[DFT-PBEsol] tetragonal CoCu3Sc4 [P4/mmm, #123], (110) face, 11.2 Å thick layer: work function = 3.62 eV
[rVV10] tetragonal Ni5Se2Sn [I4/mmm, #139]: average volume per atom = 16.0 Å³ per atom
[TASK] monoclinic CoGaMo4S3Se5 [Cm, #8]: magnetic moment = 0.14 Bohr magnetons per atom
[HSE06+D3(BJ)] trigonal PtSSe [P3m1, #156]: calculated band gap = 0.43 eV